Simulation summary

We ran DFT (r2SCAN) on a Ga atom (bonded to 4 O; 3.70 Å from the defect) at interstitial H (charge -1; as H on metal; nearest metals Zn at 1.7 Å, Zn at 1.7 Å, Ga at 2.8 Å, Zn at 3.4 Å and Ga at 3.5 Å) in am-InGaZnO4 (remark: such values missed their lab check; a learned potential made the glass; usually not the lowest form at this charge; includes a lasting rearrangement of the glass) and found that its gallium-71 quadrupolar coupling C_Q is 19.6 MHz and its electric field gradient asymmetry parameter is 0.60.